When Cu₂O₃ in Fdd2 is calculated with r2SCAN, the E_f is -0.6 eV atom⁻¹.
When AgRa2ReS5O in I4mm is calculated with r2SCAN, the E_f is -1.2 eV atom⁻¹.
When Sc₆RuTeSe in P6̄ is calculated with WC (remark: doubtful: it includes the strain energy of another functional's geometry), the E_f is -0.8 eV atom⁻¹.
When GdBiSO2 in Cm is calculated with rMS-RPBEl (remark: doubtful: it includes the strain energy of another functional's geometry), the E_f is -1.7 eV atom⁻¹.